Simulation summary

crystal; symmetry; functional; remark; E_form [eV/atom]; measured
ordered ZnSnSe1.5Te0.5; Cm; DFT (LDA); -; -0.35; -
SrHg3F8; Pm-3m; DFT (LDA); -; -2.48; -
InGeSn4Te6; C2/m; PET-OMat-S (machine-learned potential); -; -0.26; -
ordered MgS0.2Te0.8; R3m; DFT-PBEsol; -; -0.91; -
YNbO4; Cmmm; DFT-HSE06; -; -3.14; -
BaSrBiF; P4/nmm; PET-MAD-S 1.6 (machine-learned potential); -; -2.19; -
Cs2ZnCl4; I4/mmm; BEEF-vdW; -; -1.77; Cs2ZnCl4 (Pnma): formation enthalpy = -1340.5 kJ/mol (298.2 K, solution calorimetry)
BaCF; C2/m; r2SCAN+rVV10; doubtful: it includes the strain energy of another functional's geometry; -2.19; -
Ba3Mg2; P-3m1; DFT-PBEsol; -; 0.04; -
GaAl5N6; P31m; PET-OMAD-S (machine-learned potential); -; -1.35; -
Zr4NiCu3; P4/mmm; DFT-PBEsol; -; -0.18; -
Sn7S2SeTe4; R3m; DFT-PBEsol; -; -0.35; -
TaAl2; Cmcm; DFT-HSE06; doubtful: it includes the strain energy of another functional's geometry; -0.32; -
Ta2Al3Si; Fmmm; DFT-r2SCAN; -; -0.02; -
Mn5HgS2Te4; P3m1; PET-OMat-S (machine-learned potential); not the ground state; -0.19; -
VTi2Se4Te2; C2/m; TPSS; doubtful: it includes the strain energy of another functional's geometry; -0.86; -
SrAg2SeTe; P3m1; PET-OMAD-S (machine-learned potential); -; -0.77; -
ordered Hf0.5Zr0.5Se1.25Te0.75; Pm; r2SCAN+D3(BJ)-ATM; -; -1.36; -
BeHg3Se2Te2; Pmm2; TM; -; -0.14; -
La3AgN3; P4/mmm; PET-OMat-S (machine-learned potential); -; -1.10; -
CsYSTe; R3m; DFT-r2SCAN; -; -1.89; -
CsInBr3; Fm-3m; DFT-HSE06; doubtful: it includes the strain energy of another functional's geometry; -1.38; -
YHfIn2; P4/mmm; r2SCAN+SOC; -; -0.32; -
YScSe2; R-3m; DFT-PBEsol; -; -1.76; -